First-principles data

## Ta3I7 (Cmce)
r2SCAN+rVV10 results
layer thickness between outermost nuclei: 6.69 Å
layer strain when freed: -0.4 %
layer spacing in the crystal: 7.29 Å
shortest contact between layers: 3.89 Å

## AsOF (Cc), (010) surface, ending in AsF over O
r2SCAN+rVV10 results
surface energy: 0.15 J/m2